Au$_{4}$Ba$_{2}$GaIn$_{2}$Zn (C222, No. 21)
functional: PET-MAD-S 1.6 (machine-learned potential)
speed of sound (shear waves, polycrystal): 1.328 km/s
Θ$_{D}$ (elastic): 153.1 K

BaCuLaO$_{4}$ (I4mm, No. 107), biaxial ε$_{∥}$ = +3%, (001) plane
functional: PBEsol
DOS within ~0.2 eV of E$_{F}$: 0.230 states/eV per atom
strain energy: 12.96 meV/atom
average in-plane stress (tensile positive): 5.036 GPa

Ir5LiAl4 (P4/mmm)
functional: PBEsol
bulk modulus B$_{0}$: 226 GPa

Na2Tl3Br5 (C2/m)
functional: HSE06
computed direct band gap: 3.576 eV

AgSe$_{4}$Sr$_{2}$Y (P2/m, No. 10), at p = 8 GPa
functional: r²SCAN
a-axis lattice constant: 7.065 Å
b-axis length: 4.126 Å
length of lattice vector c: 7.110 Å
density: 5.865 g/cm3
average nearest-neighbor distance: 2.849 Å
shortest center-to-vertex distance in the Y coordination polyhedron: 2.803 Å

HfNZnZr (C2/m, No. 12)
functional: LDA
volume: 15 Å³ per atom

Ca$_{3}$S$_{4}$Sn (P4/mmm, No. 123)
functional: TASK
m$_{e}$*: 0.17 mₑ

CPbSi$_{4}$ (Imm2, No. 44), under uniaxial strain of -2.4% in the [010] direction
functional: optB88-vdW
volume: 20 Å³ per atom

Te$_{6}$TiZr$_{2}$ (P-3m1, No. 164)
functional: r2SCAN+D3(BJ)
DOS within ~0.2 eV of E$_{F}$: 0.336 states/eV per atom

Ge$_{2}$LaRu$_{2}$Zn (P4mm, No. 99), in the MgLaRu$_{2}$Ge$_{2}$ lattice
functional: PBEsol
ab-plane electron-phonon resistivity at 300 K: 90.43 μΩ·cm
c-axis resistivity due to electron-phonon scattering at 300 K: 83.86 μΩ·cm
e-ph coupling constant: 0.531
electron mean free path λ (300 K): 3.153 nm

Hf5Cr (Cmmm), on the lattice of Ti5Cr
functional: PBEsol
DOS within ~0.2 eV of E$_{F}$: 1.080 states/eV per atom

As$_{4}$BGa$_{2}$In (R3m, No. 160), biaxial ε$_{∥}$ = -0.8%, (0001) plane
functional: r2SCAN+D3(BJ)+SOC
remark: doubtful: so small a gap may close between the k-points
computed VBM–CBM gap: 0.1 eV

CuRh (R-3m, No. 166), in the PtCu lattice
functional: HSE06
net magnetization: 0.3 μB per atom

KO$_{2}$Rb (C2/c, No. 15), under uniaxial strain of +1.5% in the [001] direction
functional: HSE06
computed VBM–CBM gap: 3.7 eV

SnZnZr$_{4}$ (I422, No. 97)
functional: LDA
remark: doubtful: it includes the strain energy of another functional's geometry
heat of formation: -0.3 eV atom⁻¹

Ti6Zn2C (P4/mmm)
functional: r²SCAN
DOS within ~0.2 eV of E$_{F}$: 0.792 states/eV per atom